Computed values

At the r2SCAN level, Ca2RhPtN [P4/mmm] shows a V_zz(N) of -3.81 ×10²¹ V/m², a N quadrupolar asymmetry parameter η_Q of 0.00, an unsigned quadrupole coupling constant (QCC) of N of 1.88 MHz and a highest NQR transition frequency for N of 1.41 MHz.

According to r2SCAN, Y2Fe5Si4 [Fmmm] has a V_zz(Y) of 4.28 ×10²¹ V/m², an Y quadrupolar asymmetry parameter η_Q of 0.40, a V_zz(Si) of 4.73 ×10²¹ V/m² and a Si quadrupolar asymmetry parameter η_Q of 0.73.

According to r2SCAN, YMgZn5 [Pnma] has a V_zz(Y) of 0.80 ×10²¹ V/m², an Y quadrupolar asymmetry parameter η_Q of 0.12, a V_zz(Mg) of -0.32 ×10²¹ V/m², a Mg quadrupolar asymmetry parameter η_Q of 0.42, an unsigned quadrupole coupling constant (QCC) of Mg of 1.52 MHz and a highest NQR transition frequency for Mg of 0.442 MHz.

According to r2SCAN+U, LiMoF6 [C2/m] has a V_zz(Li) of -0.052 ×10²¹ V/m², a Li quadrupolar asymmetry parameter η_Q of 0.15, an unsigned quadrupole coupling constant (QCC) of Li of 0.050 MHz, a highest NQR transition frequency for Li of 0.025 MHz, a V_zz(Mo) of 17.1 ×10²¹ V/m² and a Mo quadrupolar asymmetry parameter η_Q of 0.13.